First-principles data

Rh2O3(II)-type In₂O₃, +2.25% shear, axes [010] and [100] by MACE-MPA-0 (machine-learned potential) -> energy relative to the unstrained cell 1.436 meV/atom, shear stress 1.596 GPa
LuRhCo [Imma], +1.5% isotropic strain within the (001) plane by PET-OMat-S (machine-learned potential) -> energy relative to the unstrained cell 3.677 meV/atom, mean in-plane stress, positive in tension 2.397 GPa
chalcopyrite MgSiN₂ [I-42d], -3.6% (001) biaxial strain, out-of-plane dimension fixed by DFT (r2SCAN) -> energy relative to the unstrained cell 40.45 meV/atom, mean in-plane stress, positive in tension -18.09 GPa
InScGaAlO6 [R3], +0.75% uniaxial strain along [0001] by DFT-PBEsol -> energy relative to the unstrained cell 0.391 meV/atom, uniaxial stress, positive in tension 1.835 GPa
SnSi4 [Cm], -0.5% biaxial strain in the (010) plane by DFT-PBE -> energy relative to the unstrained cell 0.602 meV/atom, mean in-plane stress, positive in tension -0.835 GPa
ScCu₂InO₄ [C2/m], +1% isotropic strain within the (010) plane by MACE-MPA-0 (machine-learned potential) -> energy relative to the unstrained cell 2.056 meV/atom, mean in-plane stress, positive in tension 2.372 GPa
BiSbSeTe₂, 2D sheet, uniaxially strained in-plane by +3.2%, normal to a shortest lattice vector by MACE-MPA-0 (machine-learned potential) -> energy relative to the unstrained cell 4.754 meV/atom, uniaxial stress, positive in tension 1.483 N/m
AuCu2AsSe3S [Cm], +3% uniaxial strain along [001], other dimensions held by PET-OMAD-S (machine-learned potential) -> energy relative to the unstrained cell 4.760 meV/atom, uniaxial stress, positive in tension 2.318 GPa
PbGeCSi [P3m1], -2.4% isotropic strain within the (0001) plane by PET-OMAD-S (machine-learned potential) -> energy relative to the unstrained cell 13.12 meV/atom, mean in-plane stress, positive in tension -4.636 GPa
InAlAsSb [Pmm2], +1.5% isotropic strain within the (100) plane by SevenNet-0+D3(BJ) (machine-learned potential) -> energy relative to the unstrained cell 3.299 meV/atom, mean in-plane stress, positive in tension 1.216 GPa
In2GaAlSe6 [R3], -1% uniaxial strain along [11-20] by PET-MAD-S 1.6 (machine-learned potential) -> energy relative to the unstrained cell 0.531 meV/atom, uniaxial stress, positive in tension -0.742 GPa
InGaO₃ [R32], -1.5% (11-20) biaxial strain, out-of-plane dimension fixed by DFT-PBE -> energy relative to the unstrained cell 6.861 meV/atom, mean in-plane stress, positive in tension -6.060 GPa
Bi₅Sb₃Se₁₂ [Pm], +5.4% shear, axes [100] and [010] by r2SCAN+D3(BJ) -> energy relative to the unstrained cell 6.519 meV/atom, shear stress 1.353 GPa
SiO₂ [Ima2], -1.2% isotropic strain within the (001) plane by Tersoff (force field) -> energy relative to the unstrained cell 2.151 meV/atom, mean in-plane stress, positive in tension -1.531 GPa
Pb₂TiSnO₆ [Fm-3m], ε_[110] = +1%, uniaxial by DFT-PBE -> energy relative to the unstrained cell 0.340 meV/atom, uniaxial stress, positive in tension 1.176 GPa
HfTe2, sheet, +3% biaxial strain in its plane by PW91 -> energy relative to the unstrained cell 12.98 meV/atom, mean in-plane stress, positive in tension 1.548 N/m
TaW3Mo3 [Cm], +1% biaxial strain in the (001) plane by EAM (force field) -> energy relative to the unstrained cell 4.726 meV/atom, mean in-plane stress, positive in tension 4.670 GPa
MnFeCo₃Ni₃ [P4mm], +4.5% [001] uniaxial strain, lateral dimensions fixed by MEAM (force field) -> energy relative to the unstrained cell 17.92 meV/atom, uniaxial stress, positive in tension 10.93 GPa
ZnHgSSe [Pmm2], -1.5% isotropic strain within the (001) plane by DFT-PBEsol -> energy relative to the unstrained cell 2.090 meV/atom, mean in-plane stress, positive in tension -0.917 GPa
bulk Janus 3R-MoSSe, ε_[11-20] = +2%, uniaxial by GFN1-xTB (tight binding) -> energy relative to the unstrained cell 2.884 meV/atom, uniaxial stress, positive in tension 2.421 GPa
NaBaHfBiO6 [F-43m], -2.25% uniaxial strain along [110], other dimensions held by DFT-PBE -> energy relative to the unstrained cell 6.137 meV/atom, uniaxial stress, positive in tension -5.773 GPa
ordered Sn₀.₅₆₂₅Si₀.₄₃₇₅ [Cmm2], +1.6% isotropic strain within the (001) plane by DFT-PBEsol -> energy relative to the unstrained cell 3.851 meV/atom, mean in-plane stress, positive in tension 1.437 GPa
BiSbSe₃, 2D sheet, biaxial strain ε∥ = +1% by DFT (r2SCAN) -> energy relative to the unstrained cell 1.566 meV/atom, mean in-plane stress, positive in tension 0.936 N/m
α-Bi2SeO5 [Aem2], -0.8% biaxial strain in the (001) plane by PBE+D3(BJ) -> energy relative to the unstrained cell 0.529 meV/atom, mean in-plane stress, positive in tension -0.711 GPa
zinc blende SiC, ε_[110] = +1.5%, uniaxial by PET-MAD-S 1.6+D3(BJ) (machine-learned potential) -> energy relative to the unstrained cell 2.895 meV/atom, uniaxial stress, positive in tension 6.096 GPa
K2SnCl6 [P21/c], +2.4% biaxial strain in the (010) plane by DFT-PBEsol -> energy relative to the unstrained cell 1.304 meV/atom, mean in-plane stress, positive in tension 0.360 GPa
BaPbAl₄Te₈ [P422], -1.5% isotropic strain within the (001) plane by SevenNet-l3i5 (machine-learned potential) -> energy relative to the unstrained cell 2.127 meV/atom, mean in-plane stress, positive in tension -0.681 GPa
Al [Fm-3m], +2% isotropic strain within the (001) plane by MACE-MPA-0 (machine-learned potential) -> energy relative to the unstrained cell 4.224 meV/atom, mean in-plane stress, positive in tension 2.020 GPa
ordered InP₀.₈Sb₀.₂ [R3m], -3% isotropic strain within the (0001) plane by PET-OMat-S (machine-learned potential) -> energy relative to the unstrained cell 17.51 meV/atom, mean in-plane stress, positive in tension -3.402 GPa
Cs₆AuCuO₂ [P-6m2], +0.5% isotropic strain within the (0001) plane by MACE-MPA-0 (machine-learned potential) -> energy relative to the unstrained cell 0.155 meV/atom, mean in-plane stress, positive in tension 0.128 GPa
ordered Sn₀.₅Ge₀.₅Se₂ [P2₁/c], ε_[010] = +0.8%, uniaxial by PET-OMat-S (machine-learned potential) -> energy relative to the unstrained cell 0.176 meV/atom, uniaxial stress, positive in tension 0.267 GPa
WCr₂Si₆ [C222], +1% isotropic strain within the (001) plane by MACE-MPA-0+D3(BJ) (machine-learned potential) -> energy relative to the unstrained cell 3.493 meV/atom, mean in-plane stress, positive in tension 4.499 GPa